DFT results

| crystal | symmetry | case | functional | remark | result | observed |
|---|---|---|---|---|---|---|
| SrV2PdO8 | P-3 | - | AM05 | - | mean electronic dielectric constant ε_∞ 5.844; directionally averaged long-wavelength refractive index 2.417; n_e − n_o -0.284 | - |
| Hf2SnN | R-3m | on the lattice of Ti2SnN | r²SCAN | - | average DOS within approximately ±0.2 eV of the Fermi level 0.393 states/eV per atom; Fermi velocity averaged over the Fermi surface 6.866 10⁵ m/s | - |
| Sc3GaO | Pm-3m | - | LDA+U+SOC | - | average DOS within approximately ±0.2 eV of the Fermi level 0.599 states/eV per atom | - |
| Ir2TiAl4 | R-3m | on the lattice of Ir2CuAl4 | r²SCAN | - | average DOS within approximately ±0.2 eV of the Fermi level 0.290 states/eV per atom | - |
| tetragonal barium tungstate | - | - | GGA-PBEsol | - | mean electronic dielectric constant ε_∞ 3.548; directionally averaged long-wavelength refractive index 1.884; n_e − n_o 0.002 | refractive index 1.84 (tetragonal, at 1064 nm) |
| SrMgZnGa2 | I-4m2 | at 1 GPa | r²SCAN+D3(BJ) | - | average DOS within approximately ±0.2 eV of the Fermi level 0.383 states/eV per atom | - |
| CaNi3Al2 | P6/mmm | at 8 GPa | DFT-LDA | - | mean atomic volume 13.4 A^3/atom | - |
| FePdPt2 | P4/mmm | - | r²SCAN | - | formation enthalpy -0.26 eV/atom | - |
| WAl | Fd-3m | - | AM05 | - | average DOS within approximately ±0.4 eV of the Fermi level 0.325 states/eV per atom; intraband plasma frequency ω_p (isotropic average) 2.992 eV; direction-averaged ρλ 30.55 10⁻¹⁶ Ω m²; structural energy difference relative to the P4/nmm form 66.40 meV per atom | - |
| Pt4Au | I4/m | - | MACE-MPA-0 (machine-learned potential) | without LO-TO splitting | top zone-centre optical mode 147 cm-1 | - |
| NbCoNiSi2 | I-4m2 | - | DFT-LDA | - | net spin moment 0.00 Bohr magnetons per atom | - |
| Y6Hg2AlIn3 | I4mm | - | r²SCAN-L | - | average DOS within approximately ±0.4 eV of the Fermi level 0.657 states/eV per atom | - |
| BaSr3SbBr5 | Imm2 | -2.4% biaxial strain in the (010) plane, other dimensions held | r²SCAN | - | calculated smallest direct gap 1.584 eV | - |
| Ga4C3 | R-3m | +1.6% biaxial strain in the (0001) plane | HSE | without LO-TO splitting | top zone-centre optical mode 708 cm-1 | - |
| tantalum diphosphide (TaP2) | P-1 | - | HISS | - | calculated bandgap energy 0.00 eV | - |
| HfMoSi | Ima2 | - | revTPSS | - | average DOS within approximately ±0.2 eV of the Fermi level 0.544 states/eV per atom | - |
| VRh2Pt | P4/mmm | - | PET-OMAD-S (machine-learned potential) | - | Voigt–Reuss–Hill shear modulus 157.8 GPa; aggregate Young's modulus Y (VRH) 395.8 GPa; elastic stiffness constant C11 424.0 GPa; elastic stiffness constant C12 182.8 GPa; elastic stiffness constant C13 191.9 GPa; elastic stiffness constant C33 434.4 GPa | - |
| SnCdHg3S5 | R3m | - | HSE | - | density 6.037 g/cm^3; avg. NN distance r_NN 2.573 angstrom; a-axis lattice constant 4.194 angstrom; unit cell dimension c 53.80 angstrom; avg. NN distance at the Sn site (4 neighbors) 2.815 angstrom | - |
| bismite (bismuth(III) oxide) | - | - | B3LYP | - | calculated smallest direct gap 4.013 eV | Bi2O3 (β, tetragonal, P-421c): band gap 2.58 eV |
| Zr3NbPd2 | P4/mmm | - | HSE | without LO-TO splitting | top zone-centre optical mode 228 cm-1 | - |
| HfTaTi2N4 | Pmm2 | - | GGA-PBEsol | without LO-TO splitting | top zone-centre optical mode 697 cm-1 | - |
| BeZn2OTe2 | P63mc | - | GGA-PBEsol | - | formation enthalpy -0.62 eV/atom | - |
| strontium orthosilicate (Sr2SiO4) | I4/mmm | - | LAK | - | formation enthalpy -3.05 eV/atom | Sr2SiO4 (phase not stated): formation enthalpy -2304.5 kJ/mol (298 K) |
| CdSbP | C2 | - | B3LYP | - | lowest zone-center optical phonon frequency (negative if imaginary) 47.72 cm-1 | - |